Simulation summary

Within r²SCAN+rVV10, Ga₂BaGeTe₅ (space group P1̄) is found to have a density ρ of 5.29 g/cm3, an energy above the convex hull of competing phases of 31 meV per atom, a cohesive energy of the solid of 3.47 eV/atom and a density of states at the Fermi energy of 0.02 per eV per atom.

Within r²SCAN+rVV10, yttrium tantalum fluoride (YTaF₈) (space group P2₁) is found to have a density ρ of 4.24 g/cm3, an energy above the convex hull of competing phases of 39 meV per atom and a cohesive energy of the solid of 5.85 eV/atom.

Within r²SCAN+rVV10, platinum rhodium selenide (PtRh₂Se₅) (space group P1̄) is found to have a density ρ of 8.36 g/cm3, an energy above the convex hull of competing phases of 61 meV per atom, a cohesive energy of the solid of 4.34 eV/atom and a density of states at the Fermi energy of 0.42 per eV per atom.

GeNb₄Te₈ (space group Imm2) was studied in r2SCAN, where its density ρ equals 6.78 g/cm3, its energy above the convex hull of competing phases equals 86 meV per atom, its cohesive energy of the solid equals 4.13 eV/atom and its density of states at the Fermi energy equals 0.35 per eV per atom.

Within r2SCAN, Li6Ni2CuN3 (space group R-3) is found to have a density ρ of 3.45 g/cm3, a cohesive energy of the solid of 3.47 eV/atom and a density of states at the Fermi energy of 0.029 per eV per atom.

wolframite-type MgMoO4 (space group P2/c) was studied in r2SCAN, where its density ρ equals 4.69 g/cm3 and its cohesive energy of the solid equals 5.60 eV/atom.

Mn2GeTaSe6 (space group C2/m) was studied in r²SCAN+rVV10, where its density ρ equals 6.08 g/cm3, its energy above the convex hull of competing phases equals 31 meV per atom, its cohesive energy of the solid equals 4.27 eV/atom and its density of states at the Fermi energy equals 0.05 per eV per atom.

rubidium copper palladium sulfide (Rb₂CuPd₂S₄) (space group Pm) was studied in r²SCAN+rVV10, where its density ρ equals 4.46 g/cm3 and its energy above the convex hull of competing phases equals 36 meV per atom.

Sb₂F₅ (space group P2) was studied in r²SCAN+rVV10, where its density ρ equals 4.78 g/cm3, its energy above the convex hull of competing phases equals 40 meV per atom and its cohesive energy of the solid equals 3.78 eV/atom.

Within r2SCAN, WRe4OsC3 (space group Cmc21) is found to have a density ρ of 18.39 g/cm3, an energy above the convex hull of competing phases of 79 meV per atom, a cohesive energy of the solid of 7.70 eV/atom and a density of states at the Fermi energy of 0.24 per eV per atom.

Within r²SCAN+rVV10, Cu2Hg2SnO5 (space group P1) is found to have a density ρ of 8.94 g/cm3, an energy above the convex hull of competing phases of 69 meV per atom, a cohesive energy of the solid of 3.67 eV/atom and a density of states at the Fermi energy of 0.05 per eV per atom.

barium yttrium oxide (Ba₂YO₄) (space group I4/mmm) was studied in r2SCAN, where its density ρ equals 5.51 g/cm3, its energy above the convex hull of competing phases equals 115 meV per atom, its cohesive energy of the solid equals 5.69 eV/atom and its density of states at the Fermi energy equals 0.57 per eV per atom.

Within r2SCAN, barium ruthenium oxide (Ba₂Ru₂O₇) (space group Ima2) is found to have a density ρ of 6.31 g/cm3, an energy above the convex hull of competing phases of 91 meV per atom and a cohesive energy of the solid of 5.18 eV/atom.

Within r²SCAN+rVV10, lanthanum lutetium telluride (LaLuTe₃) (space group Pnma) is found to have a density ρ of 6.98 g/cm3, an energy above the convex hull of competing phases of 11 meV per atom and a cohesive energy of the solid of 4.98 eV/atom.

Within r2SCAN, AuBO2 (space group P21) is found to have a density ρ of 7.94 g/cm3, an energy above the convex hull of competing phases of 66 meV per atom, a cohesive energy of the solid of 5.38 eV/atom and a density of states at the Fermi energy of 0.07 per eV per atom.

Within r²SCAN+rVV10, Rh2ZrS5 (space group R-3c) is found to have a density ρ of 5.14 g/cm3, an energy above the convex hull of competing phases of 113 meV per atom and a cohesive energy of the solid of 5.09 eV/atom.